Calculated properties

When Hf on Al's site next to Zn on Al's site in wurtzite AlN in P63mc (charge 0, atom: N with 2 Al at 1.86 Å, 1 Hf at 2.00 Å and 1 Zn at 2.06 Å, 2.0 Å from the defect) is calculated with r2SCAN ΔSCF (remark: such values missed their lab check), the N 1s binding energy shift with respect to the pristine bulk is -0.22 eV, the initial-state N 1s binding-energy shift with respect to the pristine crystal is 0.09 eV and the core-hole screening component of the nitrogen 1s XPS chemical shift vs. the defect-free crystal is -0.31 eV.